DFT-HSE06 gives Rb2CsNbO4 (No. 121) (+3% shear strain between [001] and [100]) a computed smallest valence-to-conduction band gap at the same k-point of 4.981 eV.
DFT-HSE06 gives LiCoC4O4 (No. 215) (at 4 GPa) a computed smallest valence-to-conduction band gap at the same k-point of 5.537 eV.